Computed values

[HSE] hafnium silicate (space group I4₁/amd), aluminum atom occupying a silicon lattice site next to a titanium atom occupying a hafnium lattice site (Al_Si–Ti_Hf), charge +1, spin 1, about C1 symmetry, nucleus: Ti with 8 O at 1.94 to 2.35 Å, part of the defect, 4.49 Å from the atom with the most spin (remark: transition-metal guests' couplings missed their lab check; much of the isotropic part may be the PAW potential's error; the orbital term is left out, and may be large): smallest-magnitude principal value of the ⁴⁷Ti hyperfine tensor = 1.71 MHz, principal value of A(⁴⁷Ti) with the second-largest magnitude = 1.89 MHz, ⁴⁷Ti principal hyperfine coupling constant (largest in magnitude) = 2.16 MHz, core spin-polarisation contribution to the ⁴⁷Ti Fermi contact term = -0.95 MHz